{"formula": "a-InGaZnO4 (cooling rate 270 K/ps)", "case": "O atom (bonded to 2 Ga and 1 Zn; 3.09 Å from the defect) at an O vacancy holding one H (charge +1; as H on metal; the missing O was bonded to 1 In, 1 Ga and 1 Zn; nearest metals Ga at 1.8 Å, Zn at 1.9 Å, In at 2.2 Å, Zn at 3.2 Å and Ga at 3.2 Å)", "xc": "r2SCAN", "remark": "not checked against measurements; a learned potential made the glass; without the cell's charged background, about 0.2 eV higher per unit of positive charge; with the core hole its sign may differ", "initial-state O 1s core-level binding energy shift relative to the O average in the defect-free film [eV]": 0.49, "initial-state oxygen 1s core-electron binding energy minus that of the same atom without the defect [eV]": 0.09}